r2SCAN+rVV10 run on Cr4As2O9 (P321) finished: formation enthalpy = -2.08 eV per atom
r2SCAN+rVV10 run on LiVF3 (P-31c) finished: formation enthalpy = -3.07 eV per atom
r2SCAN+rVV10 run on LiMo3N2S4 (Cm) finished: formation enthalpy = -0.83 eV per atom
r²SCAN run on NaBaTiNbO6 (R3m) finished: formation enthalpy = -3.06 eV per atom
r²SCAN run on LaCu2B2C (I4/mmm) finished: formation enthalpy = -0.27 eV per atom
r2SCAN+rVV10 run on K2AuAs (P-3m1) finished: formation enthalpy = -0.54 eV per atom
GGA-PBEsol run on MgCd2Bi2 (C2/c) finished: formation enthalpy = -0.04 eV per atom
GGA-PBE run on Sr4H2O3 (P-3m1), no spin finished: formation enthalpy = -1.91 eV per atom